Calculated properties

At the DFT-r2SCAN level, Cu3Au-type PdCu₃ shows a formation energy of -0.10 eV/atom.
At the DFT-PBE level, inverse perovskite Ce₃InN shows a formation energy of -0.82 eV/atom.
At the r2SCAN+U level, Co2 Ni2 O5 [C2/m] shows a formation energy of -1.16 eV/atom.
According to HSEsol, Ag1 Ga1 P4 Si2 [Pm] has a formation energy of -0.18 eV/atom.
At the DFT-PBE level, LiBaBi [P63/mmc] shows a formation energy of -0.86 eV/atom.
According to DFT-PBEsol, inverse perovskite Lu₃InN has a formation energy of -1.08 eV/atom.
As measured, Zr5Si3 (P63/mcm) has a formation enthalpy of -576.1 kJ/mol (hexagonal). According to DFT-PBE, Mn5Si3-type Zr5Si3 [P63/mcm] has a formation energy of -0.83 eV/atom.
At the DFT-HSE06 level, In1 Na1 P2 Rb2 [Ibam] shows a formation energy of -0.48 eV/atom.
According to DFT-r2SCAN, Ga6 Hf4 Rh7 [Im3̄m] has a formation energy of -0.80 eV/atom.
At the rev-vdW-DF2 level, GeIBr2 [C2/m] shows a formation energy of -0.43 eV/atom.
Experiment gives PbO (red, II, P4/nmm) a formation enthalpy of -52.4 kcal/mol. According to DFT-r2SCAN, PbO [Fm-3m] has a formation energy of -1.00 eV/atom.
According to DFT-PBE, Ca3 Li1 Sn2 [Pmc2₁] has a formation energy of -0.56 eV/atom.
At the DFT-PBE level, Al8 Ti1 [I4/mmm] shows a formation energy of -0.09 eV/atom.
At the r2SCAN0 level, barium tetrafluoroberyllate (BaBeF₄) [I4₁/a] shows a formation energy of -4.01 eV/atom.
According to r2SCAN+rVV10, Ba1 P2 [C2/c] has a formation energy of -0.99 eV/atom.
Experiment gives Tl2O3 (Ia-3) a formation enthalpy of -390.6 kJ/mol (298 K). At the DFT-r2SCAN level, thallium(III) oxide (Tl₂O₃) [Pmma] shows a formation energy of -0.72 eV/atom.